DFT results

Within revPBE+D3(BJ), 2H-SiC (initially wurtzite) (remark: doubtful: it includes the strain energy of another functional's geometry) is found to have an energy relative to the R3m phase of 4.24 meV per atom.

Within r²SCAN, tin indium oxide (Sn3In2O6) [#139] (in the Pb3In2O6 lattice) is found to have a calculated energy gap of 0.37 eV.

cadmium zinc telluride (CdZn2Te3) [#20] (+2.25% equibiaxial strain in (100)) was studied in r²SCAN, where its me* equals 0.10 m₀.

Within r²SCAN, Fe3CoPtNi intermetallic [#99] is found to have a volume per atom of 12.3 Å³/atom.

copper indium gallium oxide (Cu2InGaO4) [#164] (uniaxial [1-100] strain of +2.4%, laterally clamped) was studied in MACE-MPA-0 (machine-learned potential) (remark: without LO-TO splitting), where its maximum zone-center phonon frequency (no LO-TO splitting) equals 642 cm-1.

LuYSi2O7 [#5] (external pressure of 4.5 GPa) was studied in HSE06, where its calculated direct band gap equals 6.702 eV.

Within PBE, Pb3ZrTi2O9 [P4/mmm] (remark: doubtful: it includes the strain energy of another functional's geometry) is found to have a ΔEf of -2.30 eV per atom.

AlB2N3 [P3m1] was studied in rev-vdW-DF2 (remark: doubtful: the average over energy may be far from the value at the Fermi level itself, and can even change the other way), where its D(E) averaged from about 0.4 eV below to about 0.4 eV above EF equals 0.179 states/eV per atom.